First-principles data

DFT-r2SCAN run on HfTaCo3Ga (P63mc), no spin finished: ΔE_f = -0.24 eV per atom